DFT results

At the r2SCAN with a full core hole level, an O atom (neighbours Ga at 1.90 Å (which has 4 O), Ga at 1.91 Å (4 O), Zn at 1.95 Å (4 O), Zn at 2.27 Å (4 O); 1.59 Å from the defect) at an O vacancy (charge +2; the missing O was bonded to 1 In, 1 Ga and 2 Zn; nearest metals Zn at 2.1 Å, Zn at 2.3 Å, Ga at 2.3 Å, In at 2.6 Å and Ga at 2.9 Å) in amorphous InGaZnO_x (In/Ga/Zn molar ratio 1/1/4) (broadened by 1 eV, energy scale aligned to the experimental peak of ZnO) (remark: such values missed their lab check; a learned potential made the glass) shows an O K-edge XANES onset energy at σ = 0.25 Mb of 532.95 eV, an E_centroid (O K-edge XAS, 528–548 eV) of 538.64 eV, a location of the 1st of 2 maxima in the O K-edge absorption cross-section of 536.2 eV and a photon energy of O K-edge absorption peak 2 of 2 of 545.0 eV.
According to r2SCAN with half a core hole, an O atom (neighbours Ga at 1.80 Å (which has 4 O), In at 2.05 Å (5 O), In at 2.21 Å (6 O)) in amorphous In-Ga oxide (In:Ga = 1:1) (defect-free, quenched sample 8, 1 eV broadening, energy scale calibrated to ZnO's measured peak) (remark: such values missed their lab check; a learned potential made the glass) has an O K-edge XANES onset energy at σ = 0.25 Mb of 531.97 eV, an E_centroid (O K-edge XAS, 528–548 eV) of 539.04 eV, a location of the 1st of 4 maxima in the O K-edge absorption cross-section of 534.1 eV, a photon energy of O K-edge absorption peak 2 of 4 of 535.8 eV, a position of the 3rd of 4 oxygen K-edge X-ray absorption peaks of 537.7 eV and an O K-edge XAS peak position (4th of 4 peaks) of 540.0 eV.
According to r2SCAN with half a core hole, an O atom (of a hydroxyl; neighbours Ga at 1.88 Å (which has 4 O), Ga at 1.88 Å (4 O); H at 1.015 Å; 1.01 Å from the defect) at interstitial H (charge +1; as a hydroxyl; nearest metals Ga at 2.4 Å, Ga at 2.6 Å, Zn at 2.6 Å, Ga at 2.6 Å and Zn at 3.2 Å) in amorphous Ga-Zn mixed oxide with a molar Ga-to-Zn ratio of 2:1 (broadened by 1 eV, energy scale aligned to the experimental peak of ZnO) (remark: such values missed their lab check; a learned potential made the glass) has an O K-edge XANES onset energy at σ = 0.25 Mb of 534.61 eV, an E_centroid (O K-edge XAS, 528–548 eV) of 540.59 eV, a location of the 1st of 2 maxima in the O K-edge absorption cross-section of 538.3 eV and a photon energy of O K-edge absorption peak 2 of 2 of 540.5 eV.
At the r2SCAN with a full core hole level, an O atom (of a hydroxyl; neighbours In at 2.10 Å (which has 6 O), In at 2.11 Å (5 O), In at 2.25 Å (6 O); H at 0.991 Å; 0.99 Å from the defect) at interstitial H (charge +1; as a hydroxyl; nearest metals In at 2.3 Å, In at 2.6 Å, In at 2.7 Å, In at 2.9 Å and In at 3.3 Å) in amorphous InGaZnO_x (In/Ga/Zn molar ratio 3/1/1) (broadened by 1 eV, energy scale aligned to the experimental peak of ZnO) (remark: such values missed their lab check; a learned potential made the glass; includes a lasting rearrangement of the glass) shows an O K-edge XANES onset energy at σ = 0.25 Mb of 533.64 eV, an E_centroid (O K-edge XAS, 528–548 eV) of 539.85 eV, a location of the 1st of 4 maxima in the O K-edge absorption cross-section of 536.4 eV, a photon energy of O K-edge absorption peak 2 of 4 of 539.3 eV, a position of the 3rd of 4 oxygen K-edge X-ray absorption peaks of 541.2 eV and an O K-edge XAS peak position (4th of 4 peaks) of 543.7 eV.
At the LAK with a full core hole on r2SCAN geometries level, an O atom (neighbours Ga at 1.82 Å (which has 4 O), Zn at 1.99 Å (5 O), In at 2.05 Å (6 O)) in low-density amorphous InGaZnO4 (5.24 g/cm³) (non-defective cell, melt-quench realization 5, spectrum broadened by 1 eV, photon energies calibrated using the experimental ZnO peak) (remark: such values missed their lab check; a learned potential made the glass) shows an O K-edge XANES onset energy at σ = 0.25 Mb of 531.92 eV, an E_centroid (O K-edge XAS, 528–548 eV) of 538.90 eV, a location of the 1st of 5 maxima in the O K-edge absorption cross-section of 533.5 eV, a photon energy of O K-edge absorption peak 2 of 5 of 537.1 eV, a position of the 3rd of 5 oxygen K-edge X-ray absorption peaks of 539.0 eV and an O K-edge XAS peak position (4th of 5 peaks) of 542.8 eV.
At the LAK with a full core hole on r2SCAN geometries level, an O atom (neighbours Zn at 1.91 Å (which has 4 O), Zn at 1.93 Å (4 O), Zn at 1.95 Å (4 O)) in amorphous Ga-Zn mixed oxide with a molar Ga-to-Zn ratio of 1:5 (non-defective cell, melt-quench realization 7, spectrum broadened by 1 eV, photon energies calibrated using the experimental ZnO peak) (remark: such values missed their lab check; a learned potential made the glass) shows an O K-edge XANES onset energy at σ = 0.25 Mb of 531.34 eV, an E_centroid (O K-edge XAS, 528–548 eV) of 538.21 eV, a location of the 1st of 5 maxima in the O K-edge absorption cross-section of 532.5 eV, a photon energy of O K-edge absorption peak 2 of 5 of 534.2 eV, a position of the 3rd of 5 oxygen K-edge X-ray absorption peaks of 536.6 eV and an O K-edge XAS peak position (4th of 5 peaks) of 539.0 eV.
At the r2SCAN with half a core hole level, an O atom (neighbours Zn at 1.92 Å (which has 4 O), Zn at 1.99 Å (4 O), Zn at 2.06 Å (4 O), In at 2.28 Å (6 O)) in amorphous In-Zn oxide (In:Zn = 1:2) (defect-free, quenched sample 5, 1 eV broadening, energy scale calibrated to ZnO's measured peak) (remark: such values missed their lab check; a learned potential made the glass) shows an O K-edge XANES onset energy at σ = 0.25 Mb of 531.74 eV, an E_centroid (O K-edge XAS, 528–548 eV) of 538.49 eV, a location of the 1st of 4 maxima in the O K-edge absorption cross-section of 534.6 eV, a photon energy of O K-edge absorption peak 2 of 4 of 536.4 eV, a position of the 3rd of 4 oxygen K-edge X-ray absorption peaks of 538.0 eV and an O K-edge XAS peak position (4th of 4 peaks) of 545.3 eV.
At the r2SCAN with half a core hole level, an O atom (neighbours Ga at 1.83 Å (which has 4 O), Zn at 1.90 Å (3 O), Zn at 1.96 Å (4 O)) in amorphous Ga-Zn mixed oxide with a molar Ga-to-Zn ratio of 1:1 (non-defective cell, melt-quench realization 5, spectrum broadened by 1 eV, photon energies calibrated using the experimental ZnO peak) (remark: such values missed their lab check; a learned potential made the glass) shows an O K-edge XANES onset energy at σ = 0.25 Mb of 532.01 eV, an E_centroid (O K-edge XAS, 528–548 eV) of 538.65 eV, a location of the 1st of 2 maxima in the O K-edge absorption cross-section of 534.5 eV and a photon energy of O K-edge absorption peak 2 of 2 of 537.7 eV.
At the LAK with a full core hole on r2SCAN geometries level, an O atom (neighbours Ga at 2.00 Å (which has 6 O), In at 2.14 Å (6 O), In at 2.19 Å (6 O), In at 2.25 Å (5 O)) in amorphous InGaZnO_x (In/Ga/Zn molar ratio 5/1/3) (non-defective cell, melt-quench realization 6, spectrum broadened by 1 eV, photon energies calibrated using the experimental ZnO peak) (remark: such values missed their lab check; a learned potential made the glass) shows an O K-edge XANES onset energy at σ = 0.25 Mb of 531.84 eV, an E_centroid (O K-edge XAS, 528–548 eV) of 538.69 eV, a location of the 1st of 3 maxima in the O K-edge absorption cross-section of 533.4 eV, a photon energy of O K-edge absorption peak 2 of 3 of 538.2 eV and a position of the 3rd of 3 oxygen K-edge X-ray absorption peaks of 540.8 eV.
At the LAK with a full core hole on r2SCAN geometries level, an O atom (neighbours Zn at 1.84 Å (which has 4 O), Zn at 1.87 Å (5 O), Zn at 1.93 Å (5 O)) in amorphous InGaZnO_x (In/Ga/Zn molar ratio 1/3/6) (non-defective cell, melt-quench realization 8, spectrum broadened by 1 eV, photon energies calibrated using the experimental ZnO peak) (remark: such values missed their lab check; a learned potential made the glass) shows an O K-edge XANES onset energy at σ = 0.25 Mb of 531.62 eV, an E_centroid (O K-edge XAS, 528–548 eV) of 538.66 eV, a location of the 1st of 3 maxima in the O K-edge absorption cross-section of 534.6 eV, a photon energy of O K-edge absorption peak 2 of 3 of 541.4 eV and a position of the 3rd of 3 oxygen K-edge X-ray absorption peaks of 543.8 eV.
At the r2SCAN with half a core hole level, an O atom (neighbours Ga at 1.82 Å (which has 4 O), Ga at 1.85 Å (4 O), In at 2.17 Å (5 O)) in amorphous InGaZnO_x (In/Ga/Zn molar ratio 3/1/2) (non-defective cell, melt-quench realization 5, spectrum broadened by 1 eV, photon energies calibrated using the experimental ZnO peak) (remark: such values missed their lab check; a learned potential made the glass) shows an O K-edge XANES onset energy at σ = 0.25 Mb of 532.66 eV, an E_centroid (O K-edge XAS, 528–548 eV) of 539.05 eV, a location of the 1st of 2 maxima in the O K-edge absorption cross-section of 537.2 eV and a photon energy of O K-edge absorption peak 2 of 2 of 544.6 eV.
At the r2SCAN with half a core hole level, an O atom (neighbours Ga at 1.89 Å (which has 4 O), Ga at 1.93 Å (4 O), Ga at 1.98 Å (4 O); 2.02 Å from the defect) at an O vacancy (charge +2; the missing O was bonded to 3 Ga; nearest metals Ga at 2.3 Å, Ga at 2.3 Å, Ga at 2.5 Å, Ga at 3.1 Å and Ga at 3.1 Å) in amorphous Ga2O3 (1 eV broadening, energy scale calibrated to ZnO's measured peak) (remark: such values missed their lab check; a learned potential made the glass) shows an O K-edge XANES onset energy at σ = 0.25 Mb of 532.77 eV, an E_centroid (O K-edge XAS, 528–548 eV) of 538.91 eV, a location of the 1st of 3 maxima in the O K-edge absorption cross-section of 534.5 eV, a photon energy of O K-edge absorption peak 2 of 3 of 538.0 eV and a position of the 3rd of 3 oxygen K-edge X-ray absorption peaks of 543.8 eV.